crystal & symmetry & theory & volume dependence of the magnetic moment, ∂ln m/∂ln V & bulk modulus B [GPa] \\
\hline
Fe2 Nb1 O9 Sr3 & P-3m1 & r2SCAN+U & 0.11 & 169 \\